Computed values

According to r²SCAN, a neutral C vacancy in ScCo2C (P6222) (36-atom cell, from the pure elements) (remark: doubtful) has a defect formation enthalpy ΔH_f of 0.8 eV. According to HSE06, monoclinic La6NSe3S2(010) (C2/m, No. 12) (slab thickness = 18.4 Å) has a work function of 2.5 eV. According to r²SCAN, trigonal ordered K0.5Na0.5CuTe (P-3m1, No. 164) has an atomic volume of 26 Å³ per atom. According to PBEsol, tetragonal Y2ZrAs3 (I4/mmm, No. 139) has a bulk modulus K of 97 GPa.